Calculated properties

Task: estimate the PBE result for cubic BaTiO3 (space group Pm-3m) (+1.5% shear strain between [110] and [001]).
Answer: shear stress σ_s 1.787 GPa